Compound & Case & Theory & Remark & Spacing between the facing atomic planes of layers 1 and 2 (from the bottom) [Å] & Spacing between the facing atomic planes of layers 2 and 3 (from the bottom) [Å] & Spacing between the facing atomic planes of layers 3 and 4 (from the bottom) [Å] \\
\hline
4 layers of GaS stacked AbbA BccB CbbC BaaB (anion sites in capitals) & sites lettered from the bottom, anions in capitals & optB86b-vdW & not checked against measurements & 3.135 & 3.145 & 3.133 \\